lithium magnesium technetium nitride (LiMg2TcN4) in Pmn21 was studied in r2SCAN meta-GGA, where its conduction-band effective mass equals 2.00 m0.